{"formula": "CuCd2BaO4", "sg": "Amm2, No. 38", "xc": "LDA+U", "remark": "doubtful: it includes the strain energy of another functional's geometry", "ΔH_mix relative to BaCu3O4 (Cmmm) and BaCd3O4 (Cmmm) [meV per atom]": 65.85}